According to DFT-PBEsol, diffusion of the pair of substitutional In and a vacancy on Ni sites along the Σ3 (112)[1-10] symmetric tilt grain boundary in CsCl-type NiAl (remark: not checked against measurements) has an energy of the defect at the boundary minus that of the same defect in bulk NiAl of -1.14 eV.